PBE0-D3(BJ)//ωB97X-D3(BJ) gives the splitting of a free CH2FCH2 molecule into neutral C2H4 and F fragments (parent molecule: 2-fluoroethyl radical) (remark: not checked against measurements) an energy required to break the bond at T = 0 K of 2.15 eV.
r²SCAN-D4//ωB97X-D3(BJ) predicts that the splitting of a free SnHF2 molecule into neutral SnF2 and H fragments (remark: not checked against measurements) has an energy required to break the bond at T = 0 K of 0.94 eV.
CCSD(T)//ωB97X-D3(BJ) gives the gas-phase dissociation ZrMe3 → ZrMe2 + CH3 (remark: not checked against measurements; a ground state's spin is unsure) an energy required to break the bond at T = 0 K of 3.22 eV.
CCSD(T)//ωB97X-D3(BJ) gives the gas-phase dissociation Al(NEtMe2) → Al + NEtMe2 (remark: not checked against measurements) an energy required to break the bond at T = 0 K of 0.66 eV.
B2GP-PLYP-D3(BJ)//ωB97X-D3(BJ) gives the splitting of a free SF3Br molecule into neutral SF3 and Br fragments (remark: not checked against measurements) an energy required to break the bond at T = 0 K of 1.69 eV.
r²SCAN-D4//ωB97X-D3(BJ) predicts that the splitting of a free SiHClBrI molecule into neutral SiHBrI and Cl fragments (remark: not checked against measurements) has an energy required to break the bond at T = 0 K of 4.41 eV.
r²SCAN-D4//ωB97X-D3(BJ) predicts that the gas-phase dissociation InMeF(dmp) → InMe(dmp) + F (dmp: 3-dimethylaminopropyl) (remark: not checked against measurements) has an energy required to break the bond at T = 0 K of 5.40 eV.
ωB97M-V//ωB97X-D3(BJ) gives the gas-phase dissociation SiCpF → SiF + Cp (remark: not checked against measurements) an energy required to break the bond at T = 0 K of 3.35 eV.
CCSD(T)//ωB97X-D3(BJ) gives the gas-phase dissociation AlMe2Cl → AlMeCl + CH3 (remark: not checked against measurements) an energy required to break the bond at T = 0 K of 3.54 eV.
ωB97M-V//ωB97X-D3(BJ) predicts that the gas-phase dissociation W(CO)5(NCMe) → W(CO)4(NCMe) + CO (NCMe: acetonitrile) (remark: not checked against measurements) has an energy required to break the bond at T = 0 K of 1.74 eV.
r²SCAN-D4//ωB97X-D3(BJ) predicts that the gas-phase dissociation Mo(EtCp)2H → Mo(EtCp)2 + H (remark: not checked against measurements) has an energy required to break the bond at T = 0 K of 2.67 eV.
ωB97M-V//ωB97X-D3(BJ) gives the splitting of a free RuCl2(CO) molecule into neutral RuCl(CO) and Cl fragments (remark: not checked against measurements; a ground state's spin is unsure) an energy required to break the bond at T = 0 K of 3.41 eV.
B2GP-PLYP-D3(BJ)//ωB97X-D3(BJ) gives the gas-phase dissociation IrCp(PF3) → Ir(PF3) + Cp (remark: not checked against measurements; a ground state's spin is unsure) an energy required to break the bond at T = 0 K of 3.31 eV.
r²SCAN-D4//ωB97X-D3(BJ) predicts that the reaction TaCl4(NSi2H6)(g) → TaCl4(g) + NSi2H6(g) (remark: not checked against measurements) has an energy required to break the bond at T = 0 K of 3.77 eV.
CCSD(T)//ωB97X-D3(BJ) gives the dissociation of gaseous BO into B and O atoms (remark: not checked against measurements) an energy required to break the bond at T = 0 K of 8.20 eV.
ωB97M-V//ωB97X-D3(BJ) predicts that the splitting of a free GaHI molecule into neutral GaH and I fragments (remark: not checked against measurements) has an energy required to break the bond at T = 0 K of 1.57 eV.
CCSD(T)//ωB97X-D3(BJ) predicts that the gas-phase dissociation SeMe(iPr) → SeMe + iPr (remark: not checked against measurements) has an energy required to break the bond at T = 0 K of 2.56 eV.
PBE0-D3(BJ)//ωB97X-D3(BJ) gives the gas-phase dissociation S(OH)(OiPr) → S(OH) + OiPr (remark: not checked against measurements) an energy required to break the bond at T = 0 K of 2.68 eV.
ωB97M-V//ωB97X-D3(BJ) predicts that the splitting of a free AsH(OH) molecule into neutral As(OH) and H fragments (remark: not checked against measurements) has an energy required to break the bond at T = 0 K of 2.81 eV.
B2GP-PLYP-D3(BJ)//ωB97X-D3(BJ) predicts that the reaction Cu(CO)3(g) → Cu(CO)2(g) + CO(g) (remark: not checked against measurements) has an energy required to break the bond at T = 0 K of 1.06 eV.
PBE0-D3(BJ)//ωB97X-D3(BJ) predicts that the reaction SnH2(CO)(g) → SnH2(g) + CO(g) (remark: not checked against measurements) has an energy required to break the bond at T = 0 K of 0.54 eV.
r²SCAN-D4//ωB97X-D3(BJ) gives the gas-phase dissociation GaF3(PMe3) → GaF2(PMe3) + F (remark: not checked against measurements) an energy required to break the bond at T = 0 K of 5.55 eV.
r²SCAN-D4//ωB97X-D3(BJ) gives the gas-phase dissociation c-C5H10 → C5H9 (SMILES [CH]1CCCC1) + H (parent molecule: cyclopentane) (remark: not checked against measurements) an energy required to break the bond at T = 0 K of 3.80 eV.
r²SCAN-D4//ωB97X-D3(BJ) gives the Cu + OH dissociation channel of the isolated Cu(OH) molecule (remark: not checked against measurements) an energy required to break the bond at T = 0 K of 3.15 eV.